Computed values

r²SCAN + SOC run on BaCaO2 (Pnma), p-type carriers finished: 300 K Seebeck coefficient when doped to 1e+18 carriers per cubic centimeter = 595 μV K⁻¹, 300 K Seebeck coefficient when doped to 1e+19 carriers per cubic centimeter = 398 μV K⁻¹, 300 K Seebeck coefficient when doped to 1e+20 carriers per cubic centimeter = 211 μV K⁻¹, 300 K Seebeck coefficient when doped to 1e+21 carriers per cubic centimeter = 77 μV K⁻¹
HSE06 + SOC run on LaMg2N4Nb (Pmn2_1), p-type carriers finished: 300 K Seebeck coefficient when doped to 1e+18 carriers per cubic centimeter = 637 μV K⁻¹, 300 K Seebeck coefficient when doped to 1e+19 carriers per cubic centimeter = 439 μV K⁻¹, 300 K Seebeck coefficient when doped to 1e+20 carriers per cubic centimeter = 246 μV K⁻¹, 300 K Seebeck coefficient when doped to 1e+21 carriers per cubic centimeter = 92 μV K⁻¹
r²SCAN + SOC run on Ag5BiF8 (I-4m2), p-type carriers (remark: The holes are so heavy that they may hop rather than move in bands, which the calculation assumes) finished: 300 K Seebeck coefficient when doped to 1e+18 carriers per cubic centimeter = 787 μV K⁻¹, 300 K Seebeck coefficient when doped to 1e+19 carriers per cubic centimeter = 588 μV K⁻¹, 300 K Seebeck coefficient when doped to 1e+20 carriers per cubic centimeter = 390 μV K⁻¹, 300 K Seebeck coefficient when doped to 1e+21 carriers per cubic centimeter = 192 μV K⁻¹
HSE06 + SOC run on Ba4F2O3 (C2/m), p-type carriers (remark: The holes are so heavy that they may hop rather than move in bands, which the calculation assumes) finished: 300 K Seebeck coefficient when doped to 1e+18 carriers per cubic centimeter = 723 μV K⁻¹, 300 K Seebeck coefficient when doped to 1e+19 carriers per cubic centimeter = 525 μV K⁻¹, 300 K Seebeck coefficient when doped to 1e+20 carriers per cubic centimeter = 325 μV K⁻¹, 300 K Seebeck coefficient when doped to 1e+21 carriers per cubic centimeter = 118 μV K⁻¹
HSE06 + SOC run on B2BaSe6 (Cmce), electron carriers finished: 300 K Seebeck coefficient when doped to 1e+18 carriers per cubic centimeter = -613 μV K⁻¹, 300 K Seebeck coefficient when doped to 1e+19 carriers per cubic centimeter = -415 μV K⁻¹, 300 K Seebeck coefficient when doped to 1e+20 carriers per cubic centimeter = -223 μV K⁻¹, 300 K Seebeck coefficient when doped to 1e+21 carriers per cubic centimeter = -68 μV K⁻¹
HSE06 + SOC run on Cu2SSiTe3Zn (Cm), electron carriers finished: 300 K Seebeck coefficient when doped to 1e+18 carriers per cubic centimeter = -324 μV K⁻¹, 300 K Seebeck coefficient when doped to 1e+19 carriers per cubic centimeter = -148 μV K⁻¹, 300 K Seebeck coefficient when doped to 1e+20 carriers per cubic centimeter = -55 μV K⁻¹
HSE06 run on NdSeF (P4/nmm), holes finished: 300 K Seebeck coefficient when doped to 1e+18 carriers per cubic centimeter = 550 μV K⁻¹, 300 K Seebeck coefficient when doped to 1e+19 carriers per cubic centimeter = 353 μV K⁻¹, 300 K Seebeck coefficient when doped to 1e+20 carriers per cubic centimeter = 167 μV K⁻¹, 300 K Seebeck coefficient when doped to 1e+21 carriers per cubic centimeter = 25 μV K⁻¹
HSE06 + SOC run on silver(I) chromate (Fd-3m), electron carriers finished: 300 K Seebeck coefficient when doped to 1e+18 carriers per cubic centimeter = -726 μV K⁻¹, 300 K Seebeck coefficient when doped to 1e+19 carriers per cubic centimeter = -529 μV K⁻¹, 300 K Seebeck coefficient when doped to 1e+20 carriers per cubic centimeter = -334 μV K⁻¹, 300 K Seebeck coefficient when doped to 1e+21 carriers per cubic centimeter = -160 μV K⁻¹
HSE06 + SOC run on ferroelectric CDP, p-type carriers (remark: The holes are so heavy that they may hop rather than move in bands, which the calculation assumes) finished: 300 K Seebeck coefficient when doped to 1e+18 carriers per cubic centimeter = 755 μV K⁻¹, 300 K Seebeck coefficient when doped to 1e+19 carriers per cubic centimeter = 556 μV K⁻¹, 300 K Seebeck coefficient when doped to 1e+20 carriers per cubic centimeter = 358 μV K⁻¹, 300 K Seebeck coefficient when doped to 1e+21 carriers per cubic centimeter = 163 μV K⁻¹
r²SCAN + SOC run on Sr3Ga2O6 (I4/mmm), holes finished: 300 K Seebeck coefficient when doped to 1e+18 carriers per cubic centimeter = 556 μV K⁻¹, 300 K Seebeck coefficient when doped to 1e+19 carriers per cubic centimeter = 358 μV K⁻¹, 300 K Seebeck coefficient when doped to 1e+20 carriers per cubic centimeter = 166 μV K⁻¹, 300 K Seebeck coefficient when doped to 1e+21 carriers per cubic centimeter = 58 μV K⁻¹
HSE06 + SOC run on Cr2O8Zr (P-3m1), p-type carriers finished: 300 K Seebeck coefficient when doped to 1e+18 carriers per cubic centimeter = 786 μV K⁻¹, 300 K Seebeck coefficient when doped to 1e+19 carriers per cubic centimeter = 588 μV K⁻¹, 300 K Seebeck coefficient when doped to 1e+20 carriers per cubic centimeter = 390 μV K⁻¹, 300 K Seebeck coefficient when doped to 1e+21 carriers per cubic centimeter = 198 μV K⁻¹
r²SCAN + SOC run on C12H12CdN12 (P-1), electron carriers finished: 300 K Seebeck coefficient when doped to 1e+18 carriers per cubic centimeter = -672 μV K⁻¹, 300 K Seebeck coefficient when doped to 1e+19 carriers per cubic centimeter = -473 μV K⁻¹, 300 K Seebeck coefficient when doped to 1e+20 carriers per cubic centimeter = -276 μV K⁻¹, 300 K Seebeck coefficient when doped to 1e+21 carriers per cubic centimeter = -85 μV K⁻¹
HSE06 + SOC run on BaCu2F2Se2Sr (P4mm), p-type carriers finished: 300 K Seebeck coefficient when doped to 1e+18 carriers per cubic centimeter = 536 μV K⁻¹, 300 K Seebeck coefficient when doped to 1e+19 carriers per cubic centimeter = 340 μV K⁻¹, 300 K Seebeck coefficient when doped to 1e+20 carriers per cubic centimeter = 157 μV K⁻¹, 300 K Seebeck coefficient when doped to 1e+21 carriers per cubic centimeter = 60 μV K⁻¹
r²SCAN + SOC run on Li2O6SnTe (Pnn2), p-type carriers finished: 300 K Seebeck coefficient when doped to 1e+18 carriers per cubic centimeter = 659 μV K⁻¹, 300 K Seebeck coefficient when doped to 1e+19 carriers per cubic centimeter = 461 μV K⁻¹, 300 K Seebeck coefficient when doped to 1e+20 carriers per cubic centimeter = 266 μV K⁻¹, 300 K Seebeck coefficient when doped to 1e+21 carriers per cubic centimeter = 99 μV K⁻¹
r²SCAN + SOC run on As2BiS4 (P1), p-type carriers (remark: The undoped crystal's own electrons and holes change the coefficient by 10 μV/K or more up to 10¹⁸ per cm³ at 900 K, and the second set's often at heavier doping and lower temperature too. Those values hang on the gap, and on giving electrons and holes the same relaxation time. r2SCAN usually makes a gap too narrow. HSE06 gives these bands a gap of 1.36 eV) finished: 300 K Seebeck coefficient when doped to 1e+18 carriers per cubic centimeter = 568 μV K⁻¹, 300 K Seebeck coefficient when doped to 1e+19 carriers per cubic centimeter = 373 μV K⁻¹, 300 K Seebeck coefficient when doped to 1e+20 carriers per cubic centimeter = 196 μV K⁻¹, 300 K Seebeck coefficient when doped to 1e+21 carriers per cubic centimeter = 67 μV K⁻¹
r²SCAN + SOC run on α-neodymium metaborate, p-type carriers finished: 300 K Seebeck coefficient when doped to 1e+18 carriers per cubic centimeter = 668 μV K⁻¹, 300 K Seebeck coefficient when doped to 1e+19 carriers per cubic centimeter = 470 μV K⁻¹, 300 K Seebeck coefficient when doped to 1e+20 carriers per cubic centimeter = 276 μV K⁻¹, 300 K Seebeck coefficient when doped to 1e+21 carriers per cubic centimeter = 110 μV K⁻¹
HSE06 + SOC run on α-strontium diphosphate, electron carriers finished: 300 K Seebeck coefficient when doped to 1e+18 carriers per cubic centimeter = -406 μV K⁻¹, 300 K Seebeck coefficient when doped to 1e+19 carriers per cubic centimeter = -215 μV K⁻¹, 300 K Seebeck coefficient when doped to 1e+20 carriers per cubic centimeter = -70 μV K⁻¹
HSE06 + SOC run on marcasite-type iron diphosphide, electron carriers finished: 300 K Seebeck coefficient when doped to 1e+18 carriers per cubic centimeter = -571 μV K⁻¹, 300 K Seebeck coefficient when doped to 1e+19 carriers per cubic centimeter = -374 μV K⁻¹, 300 K Seebeck coefficient when doped to 1e+20 carriers per cubic centimeter = -187 μV K⁻¹, 300 K Seebeck coefficient when doped to 1e+21 carriers per cubic centimeter = -58 μV K⁻¹
HSE06 + SOC run on Na2O7Te2 (Imma), p-type carriers finished: 300 K Seebeck coefficient when doped to 1e+18 carriers per cubic centimeter = 748 μV K⁻¹, 300 K Seebeck coefficient when doped to 1e+19 carriers per cubic centimeter = 550 μV K⁻¹, 300 K Seebeck coefficient when doped to 1e+20 carriers per cubic centimeter = 351 μV K⁻¹, 300 K Seebeck coefficient when doped to 1e+21 carriers per cubic centimeter = 150 μV K⁻¹
r²SCAN + SOC run on CdHg2MgTe4 (I-42m), electron carriers (remark: The undoped crystal's own electrons and holes change the coefficient by 10 μV/K or more up to 10¹⁸ per cm³ at 900 K, and the second set's often at heavier doping and lower temperature too. Those values hang on the gap, and on giving electrons and holes the same relaxation time. r2SCAN usually makes a gap too narrow. HSE06 gives these bands a gap of 0.85 eV) finished: 300 K Seebeck coefficient when doped to 1e+18 carriers per cubic centimeter = -161 μV K⁻¹, 300 K Seebeck coefficient when doped to 1e+19 carriers per cubic centimeter = -53 μV K⁻¹
HSE06 + SOC run on CdHg2MgS4 (I-42m), electron carriers finished: 300 K Seebeck coefficient when doped to 1e+18 carriers per cubic centimeter = -266 μV K⁻¹, 300 K Seebeck coefficient when doped to 1e+19 carriers per cubic centimeter = -102 μV K⁻¹, 300 K Seebeck coefficient when doped to 1e+20 carriers per cubic centimeter = -27 μV K⁻¹
r²SCAN + SOC run on AlBCaO4 (Ccc2), electron carriers finished: 300 K Seebeck coefficient when doped to 1e+18 carriers per cubic centimeter = -412 μV K⁻¹, 300 K Seebeck coefficient when doped to 1e+19 carriers per cubic centimeter = -221 μV K⁻¹, 300 K Seebeck coefficient when doped to 1e+20 carriers per cubic centimeter = -72 μV K⁻¹
r²SCAN + SOC run on β-tellurium monoiodide (C2/m), electron carriers (remark: The undoped crystal's own electrons and holes change the coefficient by 10 μV/K or more up to 10¹⁹ per cm³ at 900 K, and the second set's often at heavier doping and lower temperature too. Those values hang on the gap, and on giving electrons and holes the same relaxation time. r2SCAN usually makes a gap too narrow. HSE06 gives these bands a gap of 1.11 eV) finished: 300 K Seebeck coefficient when doped to 1e+18 carriers per cubic centimeter = -509 μV K⁻¹, 300 K Seebeck coefficient when doped to 1e+19 carriers per cubic centimeter = -310 μV K⁻¹, 300 K Seebeck coefficient when doped to 1e+20 carriers per cubic centimeter = -120 μV K⁻¹, 300 K Seebeck coefficient when doped to 1e+21 carriers per cubic centimeter = -18 μV K⁻¹
HSE06 + SOC run on N2STh2 (P-3m1), p-type carriers finished: 300 K Seebeck coefficient when doped to 1e+18 carriers per cubic centimeter = 629 μV K⁻¹, 300 K Seebeck coefficient when doped to 1e+19 carriers per cubic centimeter = 431 μV K⁻¹, 300 K Seebeck coefficient when doped to 1e+20 carriers per cubic centimeter = 235 μV K⁻¹, 300 K Seebeck coefficient when doped to 1e+21 carriers per cubic centimeter = 60 μV K⁻¹